DFT results

crystal & space group & case & functional & mean atomic volume [A^3/atom] \\
\hline
Ti$_{3}$SrBa$_{2}$O$_{9}$ & P4/mmm & uniaxial strain ε = -1.5% along [100] & rigid-ion Morse (force field) & 13 \\
Ca3Au8 & Im-3m & - & DFT (LDA) & 21 \\
GaIn$_{2}$ScO$_{6}$ & R3 & - & DFT (PBE) & 12 \\
Hg3ZnTe4 & P-4m2 & +2.4% biaxial strain in the (001) plane & PET-OMAD-S (machine-learned potential) & 33 \\